Formula, Symmetry, Functional, Effective mass of electrons [mₑ]
C17H16ClN2O2P, "P-1, #2", r2SCAN+rVV10, 6.80
AsS5F, P1, r2SCAN+rVV10, 0.73